## Ce3 O2 Se3 [I4/mmm, No. 139]
DFT (r2SCAN) results
remark: the magnetic order is undecided
largest atom-resolved magnetic moment: 0.74 μ_B
saturation magnetization: 0.13 T
abs(P(EF)): 98 %
min(E_non-FM) − EFM: 1 meV per magnetic atom

## Nb3 W5 [R3m, No. 160], slab: large
RPBE results
remark: +0.05 eV on another face
ΔE_N* − ΔE_O* (RPBE): -0.195 eV

## HfZrO [P21/c], (011) surface
DFT (r2SCAN) results
non-dissociative N2 adsorption energy with the r2SCAN functional: -3.18 eV

## orthorhombic perovskite LaScO3
hybrid DFT (HSE06) results
ΔEf: -3.68 eV atom⁻¹

## Ag7Cd16InGa8S32 [Cm], (100) surface
DFT (r2SCAN) results
surface energy γ: 0.39 J m-2

## Ge1 Hf1 Mo1 [Pnma, No. 62], (210) facet
RPBE results
CO adsorption energy (RPBE): -1.854 eV

## Ba2 Ge1 Se2 Te2 [P2_1/m, No. 11], (010) facet
r²SCAN+rVV10 results
surface energy γ: 0.43 J m-2

## Al1 Ir2 Sc1 [Fm-3m, No. 225]
DFT (r2SCAN) results
ΔEf: -1.09 eV atom⁻¹

## In1 Na1 O4 Sn1 [Pnma, No. 62]
DFT (r2SCAN) results
net magnetization: 0.00 μB per atom

## Hf1 O4 Pb1 [I4_1/a, No. 88]
r²SCAN+rVV10 results
ΔEf: -2.40 eV atom⁻¹

## Al [P63/mmc]
DFT (r2SCAN) results
ΔEf: 0.20 eV atom⁻¹

## AcGaN [R-3m], (10-11) surface
DFT (r2SCAN) results
work function φ: 3.47 eV

## Sr2AlO3Br [P4/nmm]
r²SCAN+U ΔSCF, scaled to measurement results
estimated E_abs (Ce³⁺, lowest 4f→5d): 3.35 eV

## Ce1 Ge4 Rh6 [P-6m2, No. 187]
DFT (r2SCAN) results
ΔEf: -0.78 eV atom⁻¹

## Al3 La9 N2 [P4/mmm, No. 123], (001) facet
the study of a molecule's splitting in DFT (r²SCAN, on a path from the gas that only a learned potential relaxed) results
remark: on the La side of (001)
dissociative adsorption barrier of gas-phase H2 (r2SCAN): 0 eV

## Au1 Ir1 Te4 [P2/m, No. 10]
r²SCAN+rVV10 results
net magnetization: 0.00 μB per atom

## Pt9 Sb1 Zn2 [P4/mmm, No. 123], C_i
DFT (r2SCAN) results
C binding energy (one added atom): -1.45 eV
relaxation volume of one C interstitial: 10.2 Å3
change in the cell's net magnetic moment due to a single carbon interstitial: 0.00 μ_B

## θ-CuAl2 [I4/mcm], interstitial F
DFT (r2SCAN) results
F binding energy (one added atom): 3.25 eV
relaxation volume of one F interstitial: 12.7 Å3
change in the cell's net magnetic moment due to a single fluorine interstitial: 0.00 μ_B

## LuRhIn [Pnma], (210) surface
RPBE results
CO adsorption energy (RPBE): -1.367 eV

## zircon-type NdCrO4
DFT (r2SCAN) results
remark: 4f moments left out
net magnetization: 0.00 μB per atom

## Ba3 O1 [Cmme, No. 67], (011) facet
DFT (r2SCAN) results
work function φ: 2.42 eV

## Hf1 Pt4 Zn3 [Pmma, No. 51]
DFT (r2SCAN) results
hydrogen adsorption energy calculated with the r²SCAN functional: -0.33 eV
DFT-r2SCAN OOH adsorption energy: 2.032 eV
r²SCAN adsorption energy difference ΔE_H − ΔE_OOH: -2.36 eV

## Ga2 Mg1 N4 Sn1 [Pmn2_1, No. 31]
DFT (r2SCAN) results
theoretical density: 5.58 g/cm³
decomposition energy ΔEd (compound minus competing phases): 20 meV/atom
atomisation energy per atom: 4.26 eV atom⁻¹

## Co4 Ga1 Y4 [C2/m, No. 12], temperature: 1600
PET-OMat, by classical dynamics at 300 K results
coefficient of linear thermal expansion (CLTE) at 300 K from MD simulations using a universal machine-learning potential: 11.3 ppm/°C

## Ga2 S1 Se1 [R3m, No. 160]
r²SCAN+rVV10 results
ΔEf: -0.71 eV atom⁻¹

## Ni3IrSb8 [P2/m]
DFT (r2SCAN) results
net magnetization: 0.00 μB per atom

## B6 Nb1 Zr2 [P6/mmm, No. 191]
DFT (r2SCAN) results
K0: 259 GPa

## Bi1 Ge1 Pr1 [Cmcm, No. 63], (010) facet
DFT (r2SCAN) results
non-dissociative N2 adsorption energy with the r2SCAN functional: -0.59 eV

## Be1 Cu2 Sn1 Te4 [I-42m, No. 121], (102) facet
r²SCAN+rVV10 results
surface energy γ: 0.54 J m-2

## C3 Hf2 Ta1 [Pnma, No. 62]
revTPSS results
cell volume per atom: 11.8 A^3/atom

## ZrPdAs [Pmmn], (130) surface
DFT (r2SCAN) results
surface energy γ: 1.52 J m-2

## elpasolite-type (NH4)2NaInF6
DFT (r2SCAN) results
electronic part of the relative permittivity at the r²SCAN level: 2.16